First-principles data

otherwise hydrogen-covered 4H-SiC(112̄0), reaction H2(g) + Cl* → H* + HCl(g) (exchange with a surface group; the two bonds swap partners) at a surface Si atom, a neighbouring C bears H, 1.07 nm² cell by transition-state theory on HSE06-D3(BJ)//r2SCAN+rVV10 (remark: not checked against measurements) → log rate (base 10, s⁻¹ per free site) with the gas at 1 Torr as the initial state, at 1100 °C -4.1, log rate (base 10, s⁻¹ per free site) with the gas at 1 Torr as the initial state, at 1350 °C -2.8, log rate (base 10, s⁻¹ per free site) with the gas at 1 Torr as the initial state, at 1600 °C -1.8
underdense amorphous InGaZnO₄ of density 5.24 g/cm³, In atom (bonded to 5 O; 3.97 Å from the defect) at interstitial H (charge -1; as H on metal; nearest metals Zn at 1.6 Å, Zn at 1.7 Å, Ga at 2.7 Å, Zn at 3.1 Å and In at 3.1 Å) by LAK on r2SCAN geometries (remark: such values missed their lab check, which had only other elements; a learned potential made the glass; usually not the lowest form at this charge) → ¹¹⁵In C_Q -338 MHz
a 4-atom Al cluster on bare α-Al2O3(0001), unreacted with the surface by GGA-PBEsol (remark: the same calculation in r2SCAN+rVV10 missed its lab check; the flat form isn't level) → energy of the heaped or upright form less the flat-lying form -0.57 eV
IrSi (Pnma), O trapped at a vacancy of Si, O next to 2 Si and 1 Ir by r²SCAN → ħω_min of the three O normal modes (frozen host) 45 meV, energy quantum of the second-highest of the three localised oxygen vibrations with the host held fixed 46 meV, energy of the highest of the three local vibrational modes of O in a frozen host lattice 53 meV
HCl on amorphous Si₃N₄ bearing F and NH at 4.3 and 4.3 per nm², respectively, coverage 0.86 per nm², intact by CCSD(T)-corrected RPA+rSE//r2SCAN+rVV10 (remark: not checked against measurements; one small patch, and a learned potential made the glass; the surface is metastable, as it has a lower form) → E_slab+ads − E_slab − E_ads,free -0.35 eV
the gas-phase reaction Mg(acac)2 → Mg(acac) + acac, acac: acetylacetonato by a collision-limit estimate on r2SCAN-D4//PBE0-D3(BJ) (remark: not checked against measurements) → log10 of the upper-bound first-order rate constant (s⁻¹) in the high-pressure limit at 200 °C -35.6, log10 of the upper-bound first-order rate constant (s⁻¹) in the high-pressure limit at 300 °C -25.7, log10 of the upper-bound first-order rate constant (s⁻¹) in the high-pressure limit at 400 °C -18.7
ZnO, F_O-Sn_Zn, charge +1, atom: O with 3 Zn at 1.99 to 2.03 Å and 1 Sn at 2.09 Å, 2.1 Å from the defect by PBEsol ΔSCF on r2SCAN geometries (remark: such values missed their lab check) → ΔEB(O 1s) relative to the perfect crystal 0.57 eV
the aqueous cleavage of the Si-Br bond of SiH2(SiH3)-Br (a cluster model of silicon after a halogen's etch) by acid hydrolysis with H3O⁺, 3 further explicit waters, etchant at 1 mol/L, associative path by ωB97M-V/C-PCM//B3LYP-D4 (remark: this method missed its lab check; probably too high, as the hydronium must stay beside the bond) → complexation free energy at 25 °C (reactant complex minus separated reactants) 43.2 kJ mol⁻¹, ΔGIM relative to the sum of the isolated reactants (adduct intermediate, T = 25 °C) 57.8 kJ mol⁻¹, Gibbs free energy of TS2 (Si–Br bond cleavage with H transfer) relative to the separated reactants at 25 °C 66.5 kJ mol⁻¹, ΔG of the product complex vs. separated reactants (25 °C) 64.0 kJ mol⁻¹